GGA-PBEsol gives Sr<sub>2</sub>AgSi in Amm2 an electron-phonon resistivity at 300 K of 45 micro-ohm cm. GGA-PBEsol predicts that HfV<sub>3</sub>B<sub>8</sub> in P6/mmm has an electron-phonon resistivity at 300 K of 10 micro-ohm cm. r²SCAN predicts that Sc2SiSe in R-3m has an electron-phonon resistivity at 300 K of 22 micro-ohm cm. GGA-PBEsol predicts that Zr2GaSi2 in C2/c has an electron-phonon resistivity at 300 K of 39 micro-ohm cm. GGA-PBEsol gives LuNi<sub>4</sub>Sn in F-43m an electron-phonon resistivity at 300 K of 41 micro-ohm cm. GGA-PBEsol gives Ti4RuCu in P4/mmm an electron-phonon resistivity at 300 K of 22 micro-ohm cm. GGA-PBEsol predicts that HfGaZn in Imma has an electron-phonon resistivity at 300 K of 25 micro-ohm cm. GGA-PBEsol gives HfAg5 in P4/mmm an electron-phonon resistivity at 300 K of 18 micro-ohm cm. r²SCAN predicts that Ni3Sn-type LaAl<sub>3</sub> has an electron-phonon resistivity at 300 K of 25 micro-ohm cm. GGA-PBEsol predicts that TaVMoIr in F-43m has an electron-phonon resistivity at 300 K of 48 micro-ohm cm. GGA-PBEsol predicts that HfZrCTe in P6<sub>3</sub>mc has an electron-phonon resistivity at 300 K of 14 micro-ohm cm. GGA-PBEsol gives ScPdIn5 in P4/mmm an electron-phonon resistivity at 300 K of 17 micro-ohm cm.